bare ruthenium(0001), reaction TiI4 → TiI3* + I* at a full inhibitor layer of aniline (bound by aniline → C6H6N* + ½ H2; 1.9 per nm²), less one molecule per cell,, surface cell area 1.57 nm² / r2SCAN+rVV10 (remark: an unconfirmed saddle; other bonds change too) / reacting Ti-I distance at the transition state 4.41 Å / reacting I-Ru distance at the transition state 2.72 Å